{"compound": "Ag₃BiSe₄", "space_group": "I-42m", "system": "(001) plane strained biaxially by -2.4%", "method": "r2SCAN meta-GGA", "strain normal to the (001) plane [%]": 3.933}
{"compound": "Ga₂AlAs₃", "space_group": "I-4m2", "system": "(001) plane strained biaxially by -1.2%", "method": "r2SCAN meta-GGA", "strain normal to the (001) plane [%]": 1.069}
{"compound": "stannite Cu₂CdGeTe₄", "system": "(001) plane strained biaxially by +1.2%", "method": "r2SCAN meta-GGA", "strain normal to the (001) plane [%]": -1.451}
{"compound": "Ca2LaInSi", "space_group": "I4mm", "system": "-1% biaxial strain in the (001) plane", "method": "r2SCAN meta-GGA", "strain normal to the (001) plane [%]": 0.551}
{"compound": "LaSc3Co4Ge2Si2", "space_group": "I4mm", "system": "-1% biaxial strain in the (001) plane", "method": "r2SCAN meta-GGA", "strain normal to the (001) plane [%]": 1.298}
{"compound": "CdSn₄Se₅", "space_group": "I4/m", "system": "(001) plane strained biaxially by -0.75%", "method": "DFT (PBEsol)", "strain normal to the (001) plane [%]": 0.190}
{"compound": "U₂BiN₂", "space_group": "I4/mmm", "system": "(001) plane strained biaxially by +1.6%", "method": "DFT (PBEsol)", "strain normal to the (001) plane [%]": -1.591}
{"compound": "Pt₅InGe", "space_group": "P4/mmm", "system": "(001) plane strained biaxially by +0.75%", "method": "r2SCAN meta-GGA", "strain normal to the (001) plane [%]": -0.877}
{"compound": "Ir5CoAl4", "space_group": "P4/mmm", "system": "-1% biaxial strain in the (001) plane", "method": "DFT (PBEsol)", "strain normal to the (001) plane [%]": 1.348}
{"compound": "Ta₂Co₂Al", "space_group": "P4/mbm", "system": "(001) plane strained biaxially by +3%", "method": "r2SCAN meta-GGA", "strain normal to the (001) plane [%]": -3.074}
{"compound": "Ag4Mg5Tl", "space_group": "P4/mmm", "system": "+4.5% biaxial strain in the (001) plane", "method": "r2SCAN meta-GGA", "strain normal to the (001) plane [%]": -5.897}
{"compound": "Co₅AlCu", "space_group": "I4mm", "system": "(001) plane strained biaxially by +0.8%", "method": "DFT (PBEsol)", "strain normal to the (001) plane [%]": -1.271}
{"compound": "Cr₄Al₃", "space_group": "I4/mmm", "system": "(001) plane strained biaxially by +0.8%", "method": "r2SCAN meta-GGA", "remark": "doubtful", "strain normal to the (001) plane [%]": -0.568}
{"compound": "Cd4ZnS5", "space_group": "I-4m2", "system": "-2.4% biaxial strain in the (001) plane", "method": "r2SCAN meta-GGA", "strain normal to the (001) plane [%]": 3.292}
{"compound": "NaNbWO₆", "space_group": "P-42₁m", "system": "(001) plane strained biaxially by -0.5%", "method": "HSE06 hybrid DFT", "strain normal to the (001) plane [%]": 0.457}
{"compound": "FeCoPd₆", "space_group": "P4/mmm", "system": "(001) plane strained biaxially by -0.75%", "method": "DFT (PBEsol)", "strain normal to the (001) plane [%]": 0.983}